Simulation summary

Q: What does r2SCAN+rVV10 give for tetragonal Cd₃BeTe₄ (#121)?
A: The formation energy is -0.49 eV per atom.

Q: What does r2SCAN+rVV10 give for monoclinic HgSn₄Se₄ (#12)?
A: The formation energy is -0.38 eV per atom.

Q: What does r2SCAN+rVV10 give for orthorhombic GaVI₂Br (#63)?
A: The formation energy is -0.71 eV per atom.

Task: estimate the r²SCAN result for cubic K₃Sr₅Ge₄Ta₄O₂₄ (#215).
Answer: formation energy -2.70 eV per atom

Q: What does r2SCAN+rVV10 give for orthorhombic CaAg₂Sn₂Cl₈ (#34)?
A: The formation energy is -1.36 eV per atom.

Q: What does r²SCAN give for ZrTa2Be2C4 (R-3m)?
A: The formation energy is -0.61 eV per atom.

Q: What does HSEsol give for monoclinic BiIn₁₅Se₈S₁₆ (#8)?
A: The formation energy is -0.59 eV per atom.

Task: estimate the r2SCAN+rVV10 result for CsY3F10 (Fm-3m).
Answer: formation energy -4.35 eV per atom

Q: What does r²SCAN give for WS3 (Im-3)?
A: The formation energy is -0.36 eV per atom.

Q: What does r2SCAN+rVV10 give for orthorhombic Sn₂TeI₂ (#62)?
A: The formation energy is -0.41 eV per atom.

Task: estimate the HSE result for trigonal MgZnGa₂S₅ (#156).
Answer: formation energy -0.95 eV per atom

Q: What does r2SCAN+U give for monoclinic Ba₇Fe₈PdAs₁₆O₄₄ (#6)?
A: The formation energy is -1.89 eV per atom.

Q: What does HSEsol give for orthorhombic Ba₁₆Ag₁₅Sb₁₅PH (#38)?
A: The formation energy is -0.90 eV per atom.

Q: What does r2SCAN+rVV10 give for rhombohedral SnBiSbTe (#160)?
A: The formation energy is -0.16 eV per atom.

Task: estimate the r²SCAN result for Mn5C2 (C2/c).
Answer: formation energy 0.00 eV per atom

Task: estimate the r²SCAN result for Ba2ZnAlF9 (Pnma).
Answer: formation energy -3.77 eV per atom